First-principles data

## the reaction RuF* → Ru* + F* on Ru(0001) precovered with 15.7 Si per nm², 1.02 nm² cell
harmonic transition-state theory on r²SCAN+rVV10//rev-vdW-DF2 results
remark: the same calculation in rev-vdW-DF2 missed its lab check on clean surfaces' barriers; the barrier may be too high, as the path starts above the reactants' lowest state; the saddle has no imaginary mode on a rigid slab; the layer is metastable; an earlier saddle may be higher
log10 k_fwd (s⁻¹) at 200 °C: 6.7
log10 k_fwd (s⁻¹) at 300 °C: 7.7
log10 k_fwd (s⁻¹) at 400 °C: 8.3
log₁₀(k_−1/s⁻¹), reverse step, per site with θ = 1 for each reacting adsorbate, T = 300 °C: 6.0